Computed values

Task: estimate the r²SCAN result for Al on Si's site in diamond cubic Si (Fd-3m) (charge -1, Td symmetry, atom: the defect's Al, with 4 Si as neighbours).
Answer: on-site force constant along the stiffest axis (all other atoms fixed) 11.8 eV/Å², self-force constant along the middle principal axis with the rest of the lattice frozen 11.8 eV/Å² and on-site force constant along the softest direction (all other atoms fixed) 11.5 eV/Å²